{"compound": "interstitial H in amorphous In-W oxide (In:W = 5:1)", "system": "mean over sites", "method": "r2SCAN + transition-state theory", "remark": "a learned potential made the glass; not checked against measurements", "common logarithm of the proton jump frequency in s⁻¹ from one O to another over the lowest barrier, charge state +1, at 100 °C": 3.5}
{"compound": "Ba-Mo co-doped m-HfO2 (P21/c), 3.12 cat% Ba and 3.12 cat% Mo", "system": "stress-free, one quasi-random Hf30BaMoO64 cell", "method": "r²SCAN", "mean strain-clamped static permittivity, electronic plus ionic": 19.5, "lowest principal clamped static permittivity ε^S": 15.8, "intermediate principal value of the clamped static dielectric tensor": 20.5, "largest principal static relative permittivity ε^S": 22.3}
{"compound": "reaction Ir(MeCp)(cod)* → Ir(cod)* + (MeCp)* on Ir(211) precovered with 7.7 O per nm²", "system": "1.82 nm² cell, cod: 1,5-cyclooctadiene", "method": "harmonic transition-state theory on optB88-vdW//rev-vdW-DF2", "remark": "the same calculation in rev-vdW-DF2 missed its lab check on clean surfaces' barriers; may be too fast, as any rise to the separated fragments isn't counted", "log10 of the unblocked reaction probability per gas-surface encounter at 300 °C (no blocking by the layer)": 0.0}
{"compound": "atomic N adsorbed on AlN(0001), with OH on three in four of the top Al atoms and H2O on the rest", "system": "coverage 1.00 per nm²", "method": "RPBE-D3//r2SCAN+rVV10", "remark": "not checked against measurements; the slab has an unscreened polarization field; the surface is metastable, as it has a lower form; at best metastable, as a reacted form is lower in r2SCAN+rVV10", "adsorbate binding energy Eb (more negative = stronger binding) [eV]": -0.08, "adsorption energy with respect to 1/2 N2(g) [eV]": 4.98}
{"compound": "reaction ZrCp2Cl2* + Al(CH3)2* → ZrCp2Cl* + Al(CH3)2Cl* on Al-terminated D023-ZrAl3(110)", "method": "harmonic transition-state theory on r2SCAN+rVV10//rev-vdW-DF2", "remark": "the same calculation in rev-vdW-DF2 missed its lab check on barriers; only an estimate, as no saddle converged", "log10 of the forward rate constant in s⁻¹ at 200 °C, per site at unit coverages": 7.5, "log10 of the forward rate constant in s⁻¹ at 300 °C, per site at unit coverages": 8.4, "log10 of the forward rate constant in s⁻¹ at 400 °C, per site at unit coverages": 9.0, "300 °C reverse rate constant per site at unit coverages, log10(k/s⁻¹)": 4.3}
{"compound": "OH-terminated amorphous HfO2 (6.7 OH nm⁻²)", "system": "intact adsorbed H2Se, coverage 0.84 per nm²", "method": "r2SCAN on r2SCAN+rVV10 geometries", "remark": "one small patch, and a learned potential made the glass", "change in vacuum level on adsorption (after minus before) [eV]": 0.01}
{"compound": "hydrogen-passivated Si(100)-2×1 surface with one hydrogen atom on each dimer atom", "system": "etch step (*Si)2(*SiH)SiF + HF(g) → (*Si)(*SiH)SiF2 + *SiH (HF breaking the Si-Si back bond; doped with P; P in place of a subsurface Si, two bonds from the site), 1.18 nm² cell", "method": "r2SCAN+rVV10", "remark": "not checked against measurements; a state is metallic, and so sensitive to the k-mesh; for very heavy doping, and the dopant's effect is uncertain by about 0.1 eV", "reaction energy ΔEr (product relative to isolated reactants) [eV]": -0.70}
{"compound": "the reactant complex of the gas-phase ligand exchange IrCl3 + Al(C2H5)3 → Ir(C2H5)Cl2 + Al(C2H5)2Cl", "system": "triplet", "method": "ωB97X-D3(BJ)", "r_Al–Cl (bond formed during the reaction) [angstrom]": 2.35, "aluminum-chlorine bond order from Mayer analysis for the bond that the reaction forms": 0.64}
{"compound": "WS2", "space_group": "P63/mmc", "system": "2H polytype, in shear on (0001) along [1-100], other stresses relaxed", "method": "r2SCAN+rVV10", "strain along the plane normal under 1.4% shear [%]": 0.0, "strain along the plane normal under 2.4% shear [%]": 0.1, "strain along the plane normal under 3% shear [%]": 0.2, "strain along the plane normal under 3.5% shear [%]": 0.3, "strain along the plane normal under 4.4% shear [%]": 0.4, "strain along the plane normal under 5.2% shear [%]": 0.6}
{"compound": "gas-phase dissociative ionization e⁻ + BMe3(thf) → BMe2(thf) + CH3⁺ + 2 e⁻", "system": "thf: tetrahydrofuran", "method": "ωB97M-V//ωB97X-D3(BJ)", "remark": "not checked against measurements", "thermochemical threshold at 0 K [eV]": 14.06}
{"compound": "a-InGaZnO (In:Ga:Zn = 2:1:1)", "system": "O atom (neighbours In at 2.09 Å (which has 5 O), In at 2.13 Å (4 O), In at 2.29 Å (6 O), In at 2.30 Å (6 O); 2.55 Å from the defect) at an O vacancy (charge +2; the missing O was bonded to 3 In; nearest metals In at 2.2 Å, In at 2.5 Å, Ga at 2.7 Å, Zn at 2.7 Å and Zn at 2.8 Å)", "method": "r2SCAN with a full core hole", "remark": "such values missed their lab check; a learned potential made the glass; includes a lasting rearrangement of the glass", "O K-edge XANES onset shift (same atom, with defect minus without) [eV]": -0.33, "E_centroid(with defect) − E_centroid(without defect) for the same atom's O K-edge absorption [eV]": -0.09}
{"compound": "gaseous AsO2H", "system": "name: hydridodioxoarsenic", "method": "binary-encounter-Bethe (BEB) theory on G0W0 levels//ωB97X-D3(BJ)", "remark": "not checked against measurements", "100 eV total electron ionisation (EI) cross-section [Å²]": 6.70, "200 eV total electron ionisation (EI) cross-section [Å²]": 5.57, "500 eV total electron ionisation (EI) cross-section [Å²]": 3.40, "1000 eV total electron ionisation (EI) cross-section [Å²]": 2.09}